Calculated properties

When Rb$_{2}$MnTeO$_{6}$ (P-3m1, #164) is calculated with r²SCAN+U, the formation energy is -1.64 eV per atom.